Ba2FeIr3O12 (space group R-3m) was studied in r2SCAN, where its elastic stiffness C11 equals 208 GPa, its elastic stiffness C12 equals 61.5 GPa, its elastic stiffness C13 equals 78.7 GPa, its elastic stiffness C33 equals 279 GPa, its elastic stiffness C44 equals 67.7 GPa and its elastic stiffness C14 equals -1.4 GPa. Zr6PtAl2 (space group P-62m) was studied in r2SCAN, where its real relative permittivity (n² − k²) at 633 nm equals 4.1 and its imaginary relative permittivity (2nk) at 633 nm equals 23. Within r2SCAN, Nb2Rh3Pt3 (space group Pmmm) is found to have a plasma frequency of 3.70 eV, a √⟨v_F²⟩ of 3.88 ×10⁵ m/s, a ρλ of 16.7 ×10⁻¹⁶ Ω m², a plasma frequency along the direction where it is lowest of 3.42 eV, a largest principal plasma frequency of 3.89 eV and a resistivity–mean free path product along the best axis of 15.4 ×10⁻¹⁶ Ω m². Within r2SCAN, LaRuGa5 (space group P4/mmm) is found to have a ΔEf of -0.48 eV atom⁻¹. Cs3Bi3PaSe8 (space group R-3m) was studied in r2SCAN+rVV10, where its Cs 5p electron count per atom (filled states) equals 6.0, its cesium 5p band centre (filled states only, valence band top at zero) equals -9.76 eV, its Bi 6s electron count per atom (filled states) equals 2.0, its bismuth 6s band centre (filled states only, valence band top at zero) equals -11.22 eV, its Bi 6p electron count per atom (filled states) equals 2.2 and its Pa 6d electron count per atom (filled states) equals 2.4. Rb3Y3PuO8 (space group R-3m) was studied in r2SCAN+U, where its opposite-spin valence band edge below the VBM equals 1.32 eV and its energy of the other spin channel's band edge above the conduction band minimum equals 1.16 eV. Within r2SCAN shifted to the HSE06 gap, CsRbNpO4 (space group I4mm) is found to have an absorption threshold for vertical transitions at α = 1 μm⁻¹ of 4.17 eV, a calculated onset–gap separation (E_onset − E_gap) of 0.78 eV, an absorption threshold for vertical transitions at α = 10 μm⁻¹ of 4.24 eV, an absorption coefficient at 589 nm from direct transitions of 0.00 per μm and a maximum theoretical PV efficiency for a 0.5-micrometer-thick absorber (direct absorption only) of 0.0 %. The 193Ir Mössbauer parameters of Zr4RuIr3 (space group I4/mmm) was studied in r2SCAN, where its ⟨δ⟩ relative to Ir metal equals 1.65 mm/s.